Computed values

crystal, symmetry, method, calculated E_gap [eV]
Nb1 Ti1 V1, P4/nmm, HSE06 hybrid DFT, 0.00